First-principles data

[PBEsol] Ba2IrO3 (space group Immm), (100) surface, 7.7 Å film: E_vac − EF = 3.2 eV
[r2SCAN+rVV10] (1 0 0)-oriented Ni₃Rh surface (space group No. 59), 8.2 Å slab: E_vac − EF = 5.0 eV
[PBEsol] LaFe2Si (space group R3m), (11-20) surface, 7.8 Å film: E_vac − EF = 3.7 eV
[HSE06] (1 0 1)-oriented AgCuGa₄ surface (space group No. 123), 6.8 Å slab (remark: doubtful: the cells may differ in a second way, such as a distortion that only some of them made, so their differences needn't come from the stated change): E_vac − EF = 4.2 eV
[PBEsol] (1 1 0)-oriented HfLaRh₂ surface (space group No. 123), 6.9 Å slab: E_vac − EF = 3.3 eV
[SCAN+rVV10] (1 1 0)-oriented PdTi surface (space group No. 123), 9.9 Å slab: E_vac − EF = 4.3 eV
[v2-sregTM] (1 1 0)-oriented Al₃Pt₂Rh surface (space group No. 123), 8.2 Å slab: E_vac − EF = 4.9 eV
[r2SCAN] (11-20)-oriented Nb₄Rh surface (space group No. 166), 9.1 Å slab: E_vac − EF = 4.4 eV
[HSEsol] (11-20)-oriented C₄MoTi₂W surface (space group No. 160), 7.6 Å slab: E_vac − EF = 4.0 eV
[r2SCAN] Mg2La3Au3Sn (space group Amm2), (010) surface, 13.1 Å film: E_vac − EF = 3.0 eV
[HSE12s] Sn₂V, film, in (0001) orientation,, thickness ≈ 7 Å, Pb substituted for the outermost Sn: E_vac − EF = 3.9 eV
[HSE06] InPdPtY, film, in (110) orientation,, thickness ≈ 12 Å, Cd substituted for the outermost In: E_vac − EF = 3.6 eV
[PBEsol] (0 0 1)-oriented In₂PtSc surface (space group No. 63), 3.8 Å slab: E_vac − EF = 4.0 eV
[r2SCAN] IrMgSc₂, film, in (110) orientation,, ~9 Å thick, indexed on the ordered crystal's axes: E_vac − EF = 3.6 eV
[LDA] MgInAl (space group P4/nmm), (100) surface, 10.8 Å film: E_vac − EF = 4.1 eV
[r2SCAN+D3(BJ)-ATM] (1 0 1)-oriented Ag₄Sc₅Zn surface (space group No. 123), 6.6 Å slab: E_vac − EF = 3.4 eV